First-principles data

When AlN (space group P6<sub>3</sub>mc) (wurtzite, uniaxial tension along [10-11], all other stress components relaxed) is calculated with RPBE (remark: the same calculation in r2SCAN missed its lab check), the ideal strength in tension (first peak of the true stress vs. strain curve) is 39.3 GPa.